Computed values

Al2FeF9 (P-3m1) was studied in r²SCAN+U shifted to the HSE06 gap, where its static index of refraction (electronic only) equals 1.40, its ion-clamped dielectric constant equals 1.97, its refractive index n (λ = 589 nm) equals 1.41, its birefringence Δn at long wavelengths equals 0.004, its 589 nm birefringence equals 0.004 and its Abbe number Vd equals 59.
ZnGe2Br6 (C2/c) was studied in r²SCAN+rVV10, where its mh at 4° to [001] equals 0.42 mₑ, its hole effective mass along the b axis equals 0.98 mₑ and its hole effective mass mh* at 4° from the (100) normal equals 1.3 mₑ.
Within DFT (r2SCAN), GdPa2O6 (Immm) is found to have an ε2^inter(0.5 eV) of 9.0, an ε2^inter(0.75 eV) of 5.4, an ε2^inter(1 eV) of 1.5, an ε2^inter(1.25 eV) of 0.70, an ε2^inter(1.5 eV) of 0.46 and an ε2^inter(2 eV) of 0.29.
NpRa4N5 (I4) was studied in hybrid DFT (HSE06), where its theoretical lowest direct bandgap equals 2.00 eV, its theoretical SOC-corrected band gap equals 1.39 eV and its theoretical minimum direct band gap with spin-orbit coupling equals 1.74 eV.